bare W(110), surface W atom (bonded to 10 W, and to C and Cu of the adsorbate; level with the adsorbate-free surface's top heavy atom) beside the adsorbed product of the step Cu(acac)2 → Cu(acac)* + acac*, coverage 0.88 per nm² by r2SCAN+rVV10 (remark: the product may have lower forms) -> W-W bond length (min) 2.69 Å, max. W-W bond distance 3.29 Å, W–C bond length to the adsorbate 2.35 Å, W–Cu bond length to the adsorbate 2.60 Å